DFT results

1. monoclinic HfO2 [P21/c], Ba on Hf's site next to interstitial F: DFT-HSE06 (remark: Ba_Hf–F_i can rearrange into a lower defect) metastable (2-/-) level relative to the valence band maximum 2.59 eV, metastable (2-/-) level's depth below the conduction band minimum 3.10 eV, metastable (3-/2-) level relative to the valence band maximum 1.84 eV, metastable (3-/2-) level's depth below the conduction band minimum 3.84 eV
2. ordered In₀.₇₅Al₀.₂₅Sb [No. 215], interstitial In (Inᵢ): r²SCAN+rVV10 with HSE06 band edges (remark: further charges may be stable) (0/+) level relative to the valence band maximum 0.83 eV, (0/+) level's depth below the conduction band minimum 0.00 eV
3. Cu3AsS3.583Se0.417 [I-42m], random alloy: DFT-r2SCAN mixing enthalpy ΔH_mix 3.0 meV/atom, interaction parameter of mixing Ω_mix 0.064 eV per shared site, volumetric mass density 4.65 g/cm3, excess volume relative to Vegard's law 0.0 %
4. actinium(III) chloride (AcCl₃) [No. 176], (101̄0) surface, Cl termination above Cl and Ac: r²SCAN+rVV10 outward shift δz of outer Cl atoms with respect to mid-slab 0.03 angstrom
5. B₂AsP [No. 115], H interstitial defect (Hᵢ): r²SCAN with HSE06 band edges number of unpaired electrons in the +1 charge state 0.00, number of unpaired electrons in the 0 charge state 1, number of unpaired electrons in the -1 charge state 0.00
6. Cu₂GaAlTe₄ [No. 82], (0 0 1) surface, Cu (out of CuGa) termination above 2 Te, from the bulk band edges: DFT-HSE06 E_vac − E_VBM 6.07 eV
7. orthorhombic zinc silicon nitride [No. 33], interstitial N (Nᵢ): DFT-HSE06 (remark: further charges may be stable) (2+/3+) level relative to the valence band maximum 0.06 eV, (2+/3+) level's depth below the conduction band minimum 4.77 eV, (+/2+) level relative to the valence band maximum 0.73 eV, (+/2+) level's depth below the conduction band minimum 4.11 eV, (0/+) level relative to the valence band maximum 2.05 eV, (0/+) level's depth below the conduction band minimum 2.79 eV
8. alpha-quartz silicon(IV) oxide, pair made of Si-site Al and a Na interstitial defect (Al_Si–Naᵢ): DFT-r2SCAN binding energy Eb for (Al_Si-Naᵢ)⁺ from Al_Si⁰ + Naᵢ⁺ (energy cost of separating the pair) 0.31 eV, binding energy Eb for (Al_Si-Naᵢ)⁰ from Al_Si⁻ + Naᵢ⁺ (energy cost of separating the pair) 1.21 eV
9. V₄Si₂C [No. 55], (1 0 0) surface, V termination above V and Si: DFT-r2SCAN outward shift δz of outer V atoms with respect to mid-slab -0.04 angstrom
10. Li₅TlO₄ [No. 137], Tl-site Mg (Mg_Tl): r²SCAN with HSE06 band edges (-/0) level relative to the valence band maximum 1.20 eV, (-/0) level's depth below the conduction band minimum 2.10 eV
11. vanadia (V₂O₅) [No. 12]: r²SCAN+rVV10 E_above_hull 15 meV/atom, atomization energy per atom 5.94 eV/atom, volumetric mass density 3.50 g/cm3 [measured: V2O5 (Pmmn): cohesive energy = 5.6292 eV per atom (0 K); V2O5 (orthorhombic, Pmmn): density = 3.36 g/cm³]
12. Zr₂CuSb₃ [No. 115], (1 0 0) surface, ZrCuSb termination above ZrSb₂ and, on the other side, ZrSb₂ termination above ZrCuSb: DFT-r2SCAN mean E_surf 1.32 J m-2, mean direction-averaged surface stress (tensile positive) 0.1 N/m